Within r²SCAN, MgAu5In2 (I4/mmm) is found to have a Re εr at 633 nm wavelength of -22 and a dielectric loss factor ε″ at 633 nm wavelength of 18.
Within r²SCAN, MgRhIrGe (F-43m) is found to have a Re εr at 633 nm wavelength of 4.5 and a dielectric loss factor ε″ at 633 nm wavelength of 19.
YPd4Au3 (Pmma) was studied in r²SCAN, where its Re εr at 633 nm wavelength equals -4.1 and its dielectric loss factor ε″ at 633 nm wavelength equals 18.
Within r²SCAN, Ni5Sb (Cmmm) is found to have a Re εr at 633 nm wavelength of -9.6 and a dielectric loss factor ε″ at 633 nm wavelength of 22.
YMgRh2 (P4/mmm) was studied in r²SCAN, where its Re εr at 633 nm wavelength equals -6.7 and its dielectric loss factor ε″ at 633 nm wavelength equals 14.
YZrNi2P2 (P6_3/mmc) was studied in r²SCAN, where its Re εr at 633 nm wavelength equals 2.8 and its dielectric loss factor ε″ at 633 nm wavelength equals 14.
Sc4PNS2 (P2/m) was studied in r²SCAN, where its Re εr at 633 nm wavelength equals 2.7 and its dielectric loss factor ε″ at 633 nm wavelength equals 4.1.
Within r²SCAN, TiVGeC (P6_3mc) is found to have a Re εr at 633 nm wavelength of 5.9 and a dielectric loss factor ε″ at 633 nm wavelength of 17.
Within r²SCAN+rVV10, HgIn2Te2 (P21/m) is found to have a Re εr at 633 nm wavelength of 8.8 and a dielectric loss factor ε″ at 633 nm wavelength of 15.
Y2Cu5Ga3 (Ibam) was studied in r²SCAN, where its Re εr at 633 nm wavelength equals -12 and its dielectric loss factor ε″ at 633 nm wavelength equals 7.4.
Within r²SCAN, Sc3NiPt2 (P4/mmm) is found to have a Re εr at 633 nm wavelength of -5.2 and a dielectric loss factor ε″ at 633 nm wavelength of 7.3.
Within r²SCAN, Sr2Ag4ZnGa3 (P-4m2) is found to have a Re εr at 633 nm wavelength of -16 and a dielectric loss factor ε″ at 633 nm wavelength of 13.
Within r²SCAN, Sc5PdPt4 (P4/mmm) is found to have a Re εr at 633 nm wavelength of -5.7 and a dielectric loss factor ε″ at 633 nm wavelength of 6.9.
EuGdMg2 (P4/mmm) was studied in r²SCAN, where its Re εr at 633 nm wavelength equals -0.80 and its dielectric loss factor ε″ at 633 nm wavelength equals 12.
Y4PS3 (Cmmm) was studied in r²SCAN, where its Re εr at 633 nm wavelength equals -3.8 and its dielectric loss factor ε″ at 633 nm wavelength equals 1.3.
Am2TiO4 (I4/mmm) was studied in r²SCAN+U, where its Re εr at 633 nm wavelength equals 0.41 and its dielectric loss factor ε″ at 633 nm wavelength equals 2.8.
Ba2AuIn7 (P4mm) was studied in r²SCAN, where its Re εr at 633 nm wavelength equals -3.9 and its dielectric loss factor ε″ at 633 nm wavelength equals 22.
BaZnGa (Imm2) was studied in r²SCAN, where its Re εr at 633 nm wavelength equals 2.1 and its dielectric loss factor ε″ at 633 nm wavelength equals 22.
Ba2PtO4 (I4/mmm) was studied in r²SCAN, where its Re εr at 633 nm wavelength equals 4.7 and its dielectric loss factor ε″ at 633 nm wavelength equals 4.8.
Within r²SCAN, BaLaPd8B2 (P6/mmm) is found to have a Re εr at 633 nm wavelength of 3.8 and a dielectric loss factor ε″ at 633 nm wavelength of 21.
Within r²SCAN, BaMg10Au2 (Fmmm) is found to have a Re εr at 633 nm wavelength of -19 and a dielectric loss factor ε″ at 633 nm wavelength of 15.
Within r²SCAN, La3Mg4Pd4 (Immm) is found to have a Re εr at 633 nm wavelength of -6.9 and a dielectric loss factor ε″ at 633 nm wavelength of 12.
LaMgGa2 (Pnma) was studied in r²SCAN, where its Re εr at 633 nm wavelength equals 4.6 and its dielectric loss factor ε″ at 633 nm wavelength equals 21.
Within r²SCAN, Zn3Al5 (P-1) is found to have a Re εr at 633 nm wavelength of -51 and a dielectric loss factor ε″ at 633 nm wavelength of 28.
Within r²SCAN, Mn2Co2NiRhGa2 (P-4m2) is found to have a Re εr at 633 nm wavelength of 9.9 and a dielectric loss factor ε″ at 633 nm wavelength of 23.
Pd3InSb2 (P2_1/m) was studied in r²SCAN, where its Re εr at 633 nm wavelength equals -7.9 and its dielectric loss factor ε″ at 633 nm wavelength equals 23.
Within r²SCAN, Zr2Rh2In (P4/mbm) is found to have a Re εr at 633 nm wavelength of 5.5 and a dielectric loss factor ε″ at 633 nm wavelength of 20.
CrFeCoAl (F-43m) was studied in r²SCAN, where its Re εr at 633 nm wavelength equals 6.9 and its dielectric loss factor ε″ at 633 nm wavelength equals 37.
Within r²SCAN, VMnFe (P3m1) is found to have a Re εr at 633 nm wavelength of 2.9 and a dielectric loss factor ε″ at 633 nm wavelength of 28.
Within r²SCAN, La2PtCu5 (Cmcm) is found to have a Re εr at 633 nm wavelength of -5.6 and a dielectric loss factor ε″ at 633 nm wavelength of 13.
Within r²SCAN, RhPtBi2 (P-3m1) is found to have a Re εr at 633 nm wavelength of -12 and a dielectric loss factor ε″ at 633 nm wavelength of 18.
Within r²SCAN, IrAgB (Fdd2) is found to have a Re εr at 633 nm wavelength of 9.3 and a dielectric loss factor ε″ at 633 nm wavelength of 19.